calcium tellurite in Pnma, #62 by r²SCAN shifted to the HSE06 gap -> direct optical absorption onset E_onset at 1 μm⁻¹ 4.85 eV, calculated onset–gap separation (E_onset − E_gap) 0.15 eV, direct optical absorption onset E_onset at 10 μm⁻¹ 5.19 eV, coefficient of direct absorption for 589 nm light 0.00 per μm, maximum theoretical PV efficiency for a 0.5-micrometer-thick absorber (direct absorption only) 0.0 %
C₉H₁₃Ga in P-1, #2 by r²SCAN+rVV10 shifted to the HSE06 gap -> direct optical absorption onset E_onset at 1 μm⁻¹ 4.61 eV, calculated onset–gap separation (E_onset − E_gap) 0.16 eV, direct optical absorption onset E_onset at 10 μm⁻¹ 4.83 eV, coefficient of direct absorption for 589 nm light 0.00 per μm, maximum theoretical PV efficiency for a 0.5-micrometer-thick absorber (direct absorption only) 0.0 %
C₅H₁₀N₇NaO₂ in P-1, #2 by r²SCAN+rVV10 shifted to the HSE06 gap -> direct optical absorption onset E_onset at 1 μm⁻¹ 6.43 eV, calculated onset–gap separation (E_onset − E_gap) 0.07 eV, direct optical absorption onset E_onset at 10 μm⁻¹ 6.49 eV, coefficient of direct absorption for 589 nm light 0.00 per μm, maximum theoretical PV efficiency for a 0.5-micrometer-thick absorber (direct absorption only) 0.0 %
barium hexafluoropalladate(IV) in R-3, #148 by r²SCAN shifted to the HSE06 gap -> direct optical absorption onset E_onset at 1 μm⁻¹ 4.59 eV, calculated onset–gap separation (E_onset − E_gap) 0.12 eV, direct optical absorption onset E_onset at 10 μm⁻¹ 6.07 eV, coefficient of direct absorption for 589 nm light 0.00 per μm, maximum theoretical PV efficiency for a 0.5-micrometer-thick absorber (direct absorption only) 0.0 %
C20H12FeN8Pt in P-1 by r²SCAN+rVV10 shifted to the HSE06 gap -> direct optical absorption onset E_onset at 1 μm⁻¹ 2.93 eV, calculated onset–gap separation (E_onset − E_gap) 0.09 eV, direct optical absorption onset E_onset at 10 μm⁻¹ 3.35 eV, coefficient of direct absorption for 589 nm light 0.00 per μm, maximum theoretical PV efficiency for a 0.5-micrometer-thick absorber (direct absorption only) 5.4 %
Al₂Se₃TeZn in P1, #1 by r²SCAN+rVV10 shifted to the HSE06 gap -> direct optical absorption onset E_onset at 1 μm⁻¹ 3.09 eV, calculated onset–gap separation (E_onset − E_gap) 0.27 eV, direct optical absorption onset E_onset at 10 μm⁻¹ 3.75 eV, coefficient of direct absorption for 589 nm light 0.00 per μm, maximum theoretical PV efficiency for a 0.5-micrometer-thick absorber (direct absorption only) 4.3 %
lanthanum fluoroselenide in Pnma, #62 by r²SCAN+rVV10 shifted to the HSE06 gap -> direct optical absorption onset E_onset at 1 μm⁻¹ 4.09 eV, calculated onset–gap separation (E_onset − E_gap) 0.09 eV, direct optical absorption onset E_onset at 10 μm⁻¹ 4.16 eV, coefficient of direct absorption for 589 nm light 0.00 per μm, maximum theoretical PV efficiency for a 0.5-micrometer-thick absorber (direct absorption only) 0.0 %
B₃H₁₂Li₂Rb in P6₂22, #180 by r²SCAN shifted to the HSE06 gap -> direct optical absorption onset E_onset at 1 μm⁻¹ 7.96 eV, calculated onset–gap separation (E_onset − E_gap) 0.32 eV, direct optical absorption onset E_onset at 10 μm⁻¹ 8.32 eV, coefficient of direct absorption for 589 nm light 0.00 per μm, maximum theoretical PV efficiency for a 0.5-micrometer-thick absorber (direct absorption only) 0.0 %
Al₂Ga₄O₉ in P-3c1, #165 by r²SCAN shifted to the HSE06 gap -> direct optical absorption onset E_onset at 1 μm⁻¹ 5.73 eV, calculated onset–gap separation (E_onset − E_gap) 0.17 eV, direct optical absorption onset E_onset at 10 μm⁻¹ 6.45 eV, coefficient of direct absorption for 589 nm light 0.00 per μm, maximum theoretical PV efficiency for a 0.5-micrometer-thick absorber (direct absorption only) 0.0 %
BiF₆InZn in P312, #149 by r²SCAN shifted to the HSE06 gap -> direct optical absorption onset E_onset at 1 μm⁻¹ 4.50 eV, calculated onset–gap separation (E_onset − E_gap) 0.13 eV, direct optical absorption onset E_onset at 10 μm⁻¹ 4.58 eV, coefficient of direct absorption for 589 nm light 0.00 per μm, maximum theoretical PV efficiency for a 0.5-micrometer-thick absorber (direct absorption only) 0.0 %
CrF₆Mo in R-3, #148 by r²SCAN+U shifted to the HSE06 gap -> direct optical absorption onset E_onset at 1 μm⁻¹ 4.21 eV, calculated onset–gap separation (E_onset − E_gap) 1.02 eV, direct optical absorption onset E_onset at 10 μm⁻¹ 4.60 eV, coefficient of direct absorption for 589 nm light 0.00 per μm, maximum theoretical PV efficiency for a 0.5-micrometer-thick absorber (direct absorption only) 0.0 %
BiF₆In in R-3, #148 by r²SCAN shifted to the HSE06 gap -> direct optical absorption onset E_onset at 1 μm⁻¹ 6.14 eV, calculated onset–gap separation (E_onset − E_gap) 0.40 eV, direct optical absorption onset E_onset at 10 μm⁻¹ 6.30 eV, coefficient of direct absorption for 589 nm light 0.00 per μm, maximum theoretical PV efficiency for a 0.5-micrometer-thick absorber (direct absorption only) 0.0 %